DFT results

L21 AlHfPd2, after r2SCAN structural relaxation by r2SCAN with spin–orbit coupling (remark: the lattice has imaginary phonons at 295 K in one or more functionals) => ballistic conductance per unit area across the (001) plane 0.571 ×10¹⁵ S/m², ballistic conductance per unit area across the (110) plane 0.648 ×10¹⁵ S/m², ballistic conductance per unit area across the (111) plane 0.697 ×10¹⁵ S/m²
CsCl-type RuSc by r2SCAN meta-GGA (remark: not checked against measurements) => ballistic conductance per unit area across the (001) plane 1.03 ×10¹⁵ S/m², ballistic conductance per unit area across the (110) plane 1.17 ×10¹⁵ S/m², ballistic conductance per unit area across the (111) plane 1.22 ×10¹⁵ S/m², ⟨G/A⟩ in the ballistic limit, averaged over all plane normals 1.15 ×10¹⁵ S/m²